{"compound": "gaseous SnCl2(OMe)", "system": "name: dichloro(methoxo)tin", "method": "ωB97X-D3(BJ)", "highest Hirshfeld spin population on one Cl atom": 0.14, "Hirshfeld spin population on the methoxo ligand": 0.17}
{"compound": "gaseous YCl3(CO)⁺", "system": "doublet, cation of: carbonyltrichloroyttrium", "method": "ωB97X-D3(BJ)", "highest Hirshfeld spin population on one Cl atom": 0.50, "Hirshfeld spin population on the carbonyl ligand": 0.00}
{"compound": "gaseous GeCl3(OEt)⁺", "system": "doublet, cation of: trichloro(ethoxy)germane", "method": "ωB97X-D3(BJ)", "remark": "the ion is at best metastable", "highest Hirshfeld spin population on one Cl atom": 0.01, "Hirshfeld spin population on the ethoxo ligand": 0.97}
{"compound": "gaseous GeCl3(NCO)⁻", "system": "doublet, anion of: trichloro(isocyanato)germane", "method": "ωB97X-D3(BJ)", "highest Hirshfeld spin population on one Cl atom": 0.23, "Hirshfeld spin population on the isocyanato ligand": 0.04}
{"compound": "gaseous SnCl3(OSiMe3)⁻", "system": "doublet, anion of: trichloro(trimethylsiloxo)tin", "method": "ωB97X-D3(BJ)", "highest Hirshfeld spin population on one Cl atom": 0.21, "Hirshfeld spin population on the trimethylsiloxo ligand": 0.04}
{"compound": "gaseous WCl5(NHMe)⁻", "system": "doublet, anion of: pentachloro(methylamido)tungsten", "method": "ωB97X-D3(BJ)", "highest Hirshfeld spin population on one Cl atom": 0.07, "Hirshfeld spin population on the methylamido ligand": 0.00}
{"compound": "gaseous ZrCl3(dmp)⁻", "system": "doublet, anion of: trichloro(3-dimethylaminopropyl)zirconium", "method": "ωB97X-D3(BJ)", "highest Hirshfeld spin population on one Cl atom": 0.06, "Hirshfeld spin population on the 3-dimethylaminopropyl ligand": 0.08}
{"compound": "gaseous SiCl3(OiPr)⁻", "system": "doublet, anion of: trichloro(isopropoxy)silane", "method": "ωB97X-D3(BJ)", "highest Hirshfeld spin population on one Cl atom": 0.19, "Hirshfeld spin population on the isopropoxo ligand": 0.03}
{"compound": "gaseous ZrCl4(PMe3)⁺", "system": "doublet, cation of: tetrachloro(trimethylphosphine)zirconium", "method": "ωB97X-D3(BJ)", "highest Hirshfeld spin population on one Cl atom": 0.05, "Hirshfeld spin population on the trimethylphosphine ligand": 0.82}
{"compound": "gaseous TiCl3(OSiH3)⁺", "system": "doublet, cation of: trichloro(siloxo)titanium", "method": "ωB97X-D3(BJ)", "remark": "the ion is at best metastable", "highest Hirshfeld spin population on one Cl atom": 0.50, "Hirshfeld spin population on the siloxo ligand": 0.00}
{"compound": "gaseous NiCl2(OH2)⁺", "system": "doublet, cation of: aquadichloronickel", "method": "ωB97X-D3(BJ)", "highest Hirshfeld spin population on one Cl atom": -0.30, "Hirshfeld spin population on the aqua ligand": 0.05}
{"compound": "gaseous TiCl4(NH3)⁺", "system": "doublet, cation of: amminetetrachlorotitanium", "method": "ωB97X-D3(BJ)", "highest Hirshfeld spin population on one Cl atom": 0.52, "Hirshfeld spin population on the ammine ligand": 0.00}
{"compound": "gaseous BCl3(OMe2)⁺", "system": "doublet, cation of: trichloro(dimethyl ether)boron", "method": "ωB97X-D3(BJ)", "highest Hirshfeld spin population on one Cl atom": 0.49, "Hirshfeld spin population on the dimethyl ether ligand": 0.01}
{"compound": "gaseous HfCl3(NSi2H6)⁻", "system": "doublet, anion of: trichloro(disilylamido)hafnium", "method": "ωB97X-D3(BJ)", "highest Hirshfeld spin population on one Cl atom": 0.04, "Hirshfeld spin population on the disilylamido ligand": 0.07}
{"compound": "gaseous BCl3(thf)⁺", "system": "doublet, cation of: trichloro(tetrahydrofuran)boron", "method": "ωB97X-D3(BJ)", "highest Hirshfeld spin population on one Cl atom": 0.51, "Hirshfeld spin population on the tetrahydrofuran ligand": 0.00}
{"compound": "gaseous MoCl4(OtBu)", "system": "name: (tert-butoxo)tetrachloromolybdenum", "method": "ωB97X-D3(BJ)", "highest Hirshfeld spin population on one Cl atom": 0.06, "Hirshfeld spin population on the tert-butoxo ligand": -0.02}
{"compound": "gaseous MoCl4(OH)", "system": "name: tetrachloro(hydroxo)molybdenum", "method": "ωB97X-D3(BJ)", "highest Hirshfeld spin population on one Cl atom": 0.08, "Hirshfeld spin population on the hydroxo ligand": -0.01}
{"compound": "gaseous IrCl3(NH2)⁻", "system": "triplet, anion of: amidotrichloroiridium", "method": "ωB97X-D3(BJ)", "remark": "a ground state's spin is unsure", "highest Hirshfeld spin population on one Cl atom": 0.10, "Hirshfeld spin population on the amido ligand": 0.31}
{"compound": "gaseous MoCl4I", "system": "name: tetrachloroiodomolybdenum", "method": "ωB97X-D3(BJ)", "highest Hirshfeld spin population on one Cl atom": 0.08, "Hirshfeld spin population on the I atom": 0.03}